Computed values

According to DD-RSH-CAM with spin-orbit coupling, CdZn<sub>4</sub>Te<sub>4</sub>Se [Imm2] has a calculated DD-RSH-CAM E<sub>g</sub>(min. direct) − E<sub>g</sub>(fundamental) of 0.00 eV. At the DD-RSH-CAM with spin-orbit coupling level, Ag<sub>2</sub>ZnSiTe<sub>4</sub> [I-4] shows a calculated DD-RSH-CAM E<sub>g</sub>(min. direct) − E<sub>g</sub>(fundamental) of 0.00 eV. According to DD-RSH-CAM with spin-orbit coupling, orthorhombic La<sub>2</sub>TiO<sub>5</sub> has a calculated DD-RSH-CAM E<sub>g</sub>(min. direct) − E<sub>g</sub>(fundamental) of 0.07 eV. At the DD-RSH-CAM with spin-orbit coupling level, Cs2AgNbSe4 [Fddd] shows a calculated DD-RSH-CAM E<sub>g</sub>(min. direct) − E<sub>g</sub>(fundamental) of 0.14 eV. According to DD-RSH-CAM with spin-orbit coupling, CdS<sub>2</sub>O<sub>6</sub>F<sub>2</sub> [P-3] has a calculated DD-RSH-CAM E<sub>g</sub>(min. direct) − E<sub>g</sub>(fundamental) of 0.84 eV. According to DD-RSH-CAM with spin-orbit coupling, CaTi<sub>2</sub>SnO<sub>6</sub> [Pmc2<sub>1</sub>] has a calculated DD-RSH-CAM E<sub>g</sub>(min. direct) − E<sub>g</sub>(fundamental) of 0.17 eV. According to DD-RSH-CAM with spin-orbit coupling, InSbS4 [I-4] has a calculated DD-RSH-CAM E<sub>g</sub>(min. direct) − E<sub>g</sub>(fundamental) of 0.00 eV. At the DD-RSH-CAM with spin-orbit coupling level, KSnO<sub>2</sub> [P-1] shows a calculated DD-RSH-CAM E<sub>g</sub>(min. direct) − E<sub>g</sub>(fundamental) of 0.07 eV.